La2Ag2Al (space group Immm), on the lattice of Ca2Ag2Al; PBEsol; average DOS within approximately ±0.2 eV of the Fermi level 1.018 states/eV per atom
orthorhombic InAl2N3 (space group Cmc21); r2SCAN; a-axis lattice constant 9.760 Å; b 5.612 Å; lattice constant c 5.199 Å; density 4.917 g/cm³; mean distance to the closest neighbouring atom 1.935 Å
monoclinic Mg6SSe2Te3 (space group Pm); MACE-MPA-0 (machine-learned potential) (remark: without LO-TO splitting); highest optical phonon frequency at Γ 310 1/cm
rhombohedral KAgCl2 (space group R-3m); LDA; ΔEf -1.21 eV atom⁻¹
hexagonal SrPtZn (space group P63/mmc); HSE06; softest optical mode frequency at q = 0 (negative if unstable) 53.62 1/cm
orthorhombic Sc2YN3 (space group Immm); LDA (remark: without LO-TO splitting); highest optical phonon frequency at Γ 562 1/cm
monoclinic Pb2CdSnSe4 (space group P2/m); mBEEF; ΔEf -0.45 eV atom⁻¹
monoclinic Zr4CO3 (space group P2/m), with the lattice vectors of Zr4CN3; PBEsol; average DOS within approximately ±0.2 eV of the Fermi level 0.367 states/eV per atom